First-principles data

DFT-PBEsol gives Na2ZnSiSe4 (I-42m, No. 121) a me* of 0.19 m_e. DFT (r2SCAN) gives Y2Si2O7 (P21/m) (+2% biaxial strain in the (001) plane, other dimensions held) a me* of 0.48 m_e. DFT (r2SCAN) predicts that Na4TeO5 (I4, No. 79) (+1% biaxial strain parallel to (110)) has a me* of 0.50 m_e. rSCAN gives NaCu7O4 (C2/m, No. 12) a me* of 1.32 m_e. N12 predicts that ordered Mg0.25Cd0.75S0.25Te0.75 (P3m1, No. 156) has a me* of 0.11 m_e. DFT (r2SCAN) gives In3Ga3AsP5 (Pm, No. 6) (remark: doubtful) a me* of 0.13 m_e. DFT (LDA) predicts that LiC2N3 (Cmcm, No. 63) (remark: doubtful) has a me* of 1.06 m_e. DFT-PBEsol gives Ta2O5 (Pmma) a me* of 0.54 m_e.